DFT results

* orthorhombic ZnAs(010) on top of hexagonal Si3N4(10-10): r2SCAN+rVV10 with HSE06 band edges valence offset (film less substrate) 2.26 eV, conduction offset (film less substrate) -2.61 eV
* TaMnRu2 in P4/mmm: r2SCAN + SOC orbital moments (spins along [110], Mn) 0.028 μB, orbital moments (spins along [1 −1 0], Mn) 0.026 μB
* SrV2O6 in C2/m, Si on V's site, in the growth that favours it most: r2SCAN with HSE06 band edges (remark: The perfect crystal gains by a distortion that a defect or a carrier set off in another calculation, so it is probably unstable at 0 K, and these numbers are for the undistorted form) formation energy with Fermi level in mid gap 1.95 eV
* Y3IrSn3 in C2/m: r2SCAN field gradient Vzz (Ir) 16.3 ×10²¹ V/m², field gradient's asymmetry (Ir) 0.66, quadrupole coupling size (Ir) 322 MHz, highest NQR line (Ir) 172 MHz
* NiTe4O12 in P1: r2SCAN+U shifted to the HSE06 gap direct absorption at 589 nm 6.4 per μm
* Rb4NaCu3F12 in I4/mmm: r2SCAN shifted to the HSE06 gap refractive index at 589 nm 1.15
* Sr2La6Cu7FeO20 in Pm: r2SCAN magnon bandwidth 483 meV
* Dy2Co(SO4)2(TeO3)2 in P-1, T/K = 300: r2SCAN+U lattice thermal conductivity 2.2 W/(m K), isotopically pure lattice thermal conductivity 2.2 W/(m K), lattice thermal conductivity in 100 nm grains 1.8 W/(m K), lattice thermal diffusivity 1.0 mm²/s, heat capacity weighted anharmonic linewidth percent of frequency 2.3
* La2O2(O2) in C2/m, T/K = 300: r2SCAN four phonon percent of heat carrying phonons scattering 12
* Y5Mn2Te2 in Cmcm: r2SCAN+rVV10 field gradient Vzz (Te) 7.36 ×10²¹ V/m², field gradient's asymmetry (Te) 0.66
* Tl3RhPa2Se6 in C2/m: HSE06 sizes of the largest moments within atomic spheres (Pa) 0.95 μB
* Na2Ta4O11 in R-3c, Ta-site vacancy, Wyckoff position 6b at (0, 0, 0), most favourable chemical potential limit for the defect: r2SCAN with HSE06 band edges formation energy with Fermi level at valence band top (charge +3) 2.73 eV
* Ba3InRuIrO9 in P63mc, 193Ir Mössbauer spectrum: r2SCAN quadrupole splitting (Ir) 5.97 mm/s, field gradient Vzz (Ir) 38.7 ×10²¹ V/m², field gradient's asymmetry (Ir) 0.07
* non-crystalline titanium-nickel (58 at.% Ti and 42 at.% Ni): r2SCAN (remark: a learned potential made the glass) Young's modulus 99.685 GPa
* PbTi2O6 in C2/m, Cl substituting for O, 4i site at (0.35, 0, 0.89), in equilibrium with the host's decomposition products: r2SCAN with HSE06 band edges (remark: further charges may be stable) formation energy with Fermi level at valence band top (charge +1) -0.26 eV
* BiP4O12 in C2/c: r2SCAN energy above hull 58 meV/atom, cohesive energy 4.98 eV/atom, formation energy with spin-orbit coupling -2.010 eV/atom